Crystal & Symmetry & System & Functional & Remark & Result & measured \\
\hline
K2SnSeTe & P-1, #2 & - & HSE06 hybrid DFT & - & theoretical widest gap near the Fermi level 1.276 eV; theoretical gap between filled and empty levels 1.276 eV & - \\
MnNi3 & R-3m & - & r2SCAN meta-GGA & - & density of states within about 0.4 eV of the Fermi level 0.689 states/eV per atom; spin polarisation near the Fermi level -44.45 %; largest spin moment on one atom 3.613 μB & MnNi3 (Pm-3m): ordered moment = 3.18 μB (for Mn, ordered alloy, average Mn moment) \\
rutile germanium oxide & - & Mo_Ge, substitution level 1/16 & SCAN+rVV10 & doubtful: it includes the strain energy of another functional's geometry & substitution energy 0.15 eV & - \\
AlNbO4 (aluminium niobate) & I41md, #109 & (110)-oriented surface, film 9.1 angstroms in thickness & DFT-LDA & - & ionization energy 8.04 eV & - \\
NaSr2LaS4 & P2/m, #10 & Na_La^0, simulation box of 32 atoms & PBEsol+D3(BJ) & doubtful: the moment doesn't fit the electron count, so bands are partly filled on this k-mesh & net spin moment of the cell 1.394 μB; largest spin moment on one atom 0.156 μB & - \\
AuGa5Te8 & P-42m, #111 & Bi_Te (next to 1 Au and 2 Ga), x_Bi = 6.25% & r2SCAN meta-GGA & - & theoretical gap between filled and empty levels 0.000 eV & - \\
pyrite-type palladium dinitride(001) & - & film 4.8 angstroms in thickness & HISS & doubtful: it includes the strain energy of another functional's geometry & surface energy -1.41 J/m2 & - \\
Y2Pt3CuGa4 & P-4m2, #115 & Cu_Pt^0 (5-fold site), 30-atom cell, chemical potentials of the pure elements & r2SCAN+SOC & doubtful: it includes the strain energy of another functional's geometry & defect formation energy 1.47 eV & - \\
CaLa2Ir(11-20) & R-3m, #166 & film 6.2 angstroms in thickness & optB88-vdW & - & theoretical band gap 0.00 eV & - \\
CrCo8 & I4/mmm, #139 & - & MACE-MPA-0 (machine-learned potential) & - & elastic constant C44 150.2 GPa; highest zone-centre vibration of the computed cell 223.6 cm⁻¹; Poisson's ratio (Hill average) 0.272; longitudinal speed of sound in a polycrystal 6.311 km/s; transverse speed of sound in a polycrystal 3.533 km/s; elastic Debye temperature 528.8 K & - \\
LiZrPtGa & F-43m & - & PET-OMAD-S+D3(BJ) (machine-learned potential) & - & shear modulus (Hill average) 62.29 GPa; Young's modulus (Hill average) 164.0 GPa; elastic constant C11 190.5 GPa; elastic constant C12 127.9 GPa; elastic constant C44 98.51 GPa; Poisson's ratio (Hill average) 0.316 & - \\
CsPbTlBr6 & P312 & (11-20) surface, 15.1 Å film & r2SCAN meta-GGA & - & mean distance to the nearest neighbour 2.840 Å; distance between the film's outermost nuclei 13.92 Å; shortest distance between two atoms 2.550 Å & - \\